- Ni6CuIn5 in Pmm2, Pb substituting for In (site 5 of 5), 10% Pb: DFT (PBEsol) D(E) averaged from about 0.4 eV below to about 0.4 eV above E_F 0.506 states/eV per atom